- CuAuSbTe (R$\bar{3}$m): r²SCAN formation energy 0.0 eV atom⁻¹
- Na$_{2}$MnCl$_{5}$ (Cmcm): HSE06 size of the largest magnetic moment inside any manganese atomic sphere 3.73 Bohr magnetons